Calculated properties

Zr2Si3As [Cmcm] by r2SCAN meta-GGA => density 5.41 g/cm³, energy above competing phases 25 meV/atom, cohesive energy 5.45 eV/atom, states at Fermi level 0.20 per eV per atom
Gd4 O4 Se3 V1 [P2/m] by r2SCAN meta-GGA => density 7.47 g/cm³, energy above competing phases 21 meV/atom, cohesive energy 6.24 eV/atom
B1 C1 La2 [C2/m] by r2SCAN meta-GGA => density 5.25 g/cm³, cohesive energy 5.77 eV/atom, states at Fermi level 0.75 per eV per atom
Mg1 O3 V1 [P1̄], spin-unpolarized by r2SCAN meta-GGA => density 4.16 g/cm³, cohesive energy 5.74 eV/atom
Co1 H2 O4 Tl1 [Cm] by r²SCAN+rVV10 => density 6.98 g/cm³, energy above competing phases 94 meV/atom, cohesive energy 3.95 eV/atom
CsLaY2F10 [I4/mmm] by r²SCAN+rVV10 => density 5.09 g/cm³, energy above competing phases 10 meV/atom, cohesive energy 5.95 eV/atom
In2 Sb1 Se2 [P3̄m1] by r²SCAN+rVV10 => density 5.47 g/cm³, energy above competing phases 16 meV/atom, cohesive energy 3.21 eV/atom
Ge5 O25 V6 [R3̄] by r2SCAN meta-GGA => density 3.16 g/cm³, energy above competing phases 37 meV/atom, cohesive energy 5.46 eV/atom
Al2 Cd1 Hg1 Ni8 Zn5 [I4mm] by r2SCAN meta-GGA => density 9.04 g/cm³, energy above competing phases 37 meV/atom, cohesive energy 3.42 eV/atom, states at Fermi level 0.42 per eV per atom
Cd1 Ga39 N40 [I4̄] by r2SCAN meta-GGA => density 6.14 g/cm³, energy above competing phases 42 meV/atom, cohesive energy 4.39 eV/atom, states at Fermi level 0.14 per eV per atom
C2 U1 W1 [Pnma] by r2SCAN meta-GGA => density 14.58 g/cm³, energy above competing phases -161 meV/atom, cohesive energy 7.54 eV/atom, states at Fermi level 0.56 per eV per atom
Ag2 Co2 Se1 Te5 [Pmmn] by r2SCAN meta-GGA => density 7.19 g/cm³, energy above competing phases 77 meV/atom, cohesive energy 2.99 eV/atom, states at Fermi level 0.37 per eV per atom
Al3 B1 C1 [P6₃/mmc] by r2SCAN meta-GGA => density 2.80 g/cm³, energy above competing phases 167 meV/atom, cohesive energy 4.95 eV/atom, states at Fermi level 0.11 per eV per atom
C9 Ga1 Rb1 Te2 [C2/m] by r²SCAN+rVV10 => density 3.66 g/cm³, energy above competing phases 47 meV/atom, cohesive energy 6.23 eV/atom, states at Fermi level 0.02 per eV per atom
Nb3 O7 [P2₁/m] by r²SCAN+rVV10 => density 5.11 g/cm³, energy above competing phases 87 meV/atom, cohesive energy 6.84 eV/atom, states at Fermi level 0.18 per eV per atom
Zr3InN [Cmcm] by r²SCAN+rVV10 => density 7.28 g/cm³, energy above competing phases -52 meV/atom, cohesive energy 6.17 eV/atom, states at Fermi level 0.49 per eV per atom
Co1 Ni2 Os2 Pt4 [I4/mmm] by r2SCAN meta-GGA => density 18.12 g/cm³, energy above competing phases 58 meV/atom, cohesive energy 5.94 eV/atom, states at Fermi level 1.02 per eV per atom
ScWO3(OH)3 [P63] by r²SCAN+rVV10 => density 4.25 g/cm³, cohesive energy 5.49 eV/atom
B6 Ba2 Ca1 O12 [R3̄] by r2SCAN meta-GGA => density 3.63 g/cm³, energy above competing phases -10 meV/atom, cohesive energy 6.60 eV/atom
Ag1 Ba3 Cu5 Na1 [P2₁/m] by r2SCAN meta-GGA => density 5.35 g/cm³, cohesive energy 2.93 eV/atom, states at Fermi level 0.403 per eV per atom
MgAl2SnN4 [I-4] by r2SCAN meta-GGA => density 4.38 g/cm³, energy above competing phases 38 meV/atom, cohesive energy 4.94 eV/atom
Co16 Ga15 Mo16 [I4̄3m] by r2SCAN meta-GGA => density 8.48 g/cm³, energy above competing phases 172 meV/atom, cohesive energy 4.42 eV/atom, states at Fermi level 0.26 per eV per atom
copper(I) vanadate [C2/c] by r²SCAN+U => density 5.53 g/cm³, energy above competing phases 38 meV/atom
Nb3HC2O [P-3m1] by r2SCAN meta-GGA => density 6.93 g/cm³, energy above competing phases 86 meV/atom, cohesive energy 6.66 eV/atom, states at Fermi level 0.36 per eV per atom